| Compound | Symmetry | Case | Theory | Remark | Result |
|---|---|---|---|---|---|
| B6NP5 | Pmm2, orthorhombic | (001) biaxial strain, ε = +3% | TASK | - | harmonic mean of the directional hole effective masses 0.262 m0; optical transition energy (median) 6.904 eV |
| N2Si | Pa-3, cubic | (001) biaxial strain, ε = -1.2% | GFN1-xTB (tight binding) | doubtful | harmonic mean of the directional hole effective masses 1.205 m0 |
| PSbSe4 | P-1, triclinic | - | rev-vdW-DF2 | - | harmonic mean of the directional hole effective masses 0.673 m0 |
| O9Pb3SnTi2 | Cm, monoclinic | -4.5% uniaxial strain parallel to [001] | r2SCAN | - | harmonic mean of the directional hole effective masses 0.636 m0; ΔE vs. the undeformed cell 20.11 meV per atom; uniaxial stress σ (positive in tension) -10.91 GPa |